{"formula": "intermetallic Sc2Pt3In2", "sg": "C2/m, no. 12", "xc": "r2SCAN", "shortest Sc–Pt bond length [Å]": 2.70, "shortest Pt–In bond length [Å]": 2.80}
{"formula": "Ni4CuZn5", "sg": "P4/mmm", "xc": "r2SCAN", "shortest Ni–Zn bond length [Å]": 2.48, "shortest Cu–Zn bond length [Å]": 2.57}
{"formula": "Sr4YSe5 (strontium yttrium selenide)", "sg": "I4/m, no. 87", "xc": "r²SCAN+rVV10", "shortest Y–Se bond length [Å]": 2.92, "shortest Sr–Se bond length [Å]": 3.05}
{"formula": "CsAsH", "sg": "C2/m", "xc": "r²SCAN+rVV10", "shortest As–H bond length [Å]": 1.54, "shortest Cs–H bond length [Å]": 3.10}
{"formula": "intermetallic Ba2Pd7In12", "sg": "P-6, no. 174", "xc": "r2SCAN", "shortest Pd–In bond length [Å]": 2.73, "shortest Ba–In bond length [Å]": 3.48, "shortest Ba–Pd bond length [Å]": 3.51}
{"formula": "La3FeBr3", "sg": "P21/m", "xc": "r²SCAN+rVV10", "shortest La–Fe bond length [Å]": 2.17, "shortest La–Br bond length [Å]": 2.97}
{"formula": "PtGaS", "sg": "P21", "xc": "r2SCAN", "shortest Pt–S bond length [Å]": 2.36, "shortest Ga–S bond length [Å]": 2.37}
{"formula": "CaFe2O6S2Sr4", "sg": "P-4m2, no. 115", "xc": "r2SCAN", "shortest Fe–O bond length [Å]": 1.90, "shortest Sr–O bond length [Å]": 2.46, "shortest Ca–S bond length [Å]": 2.71}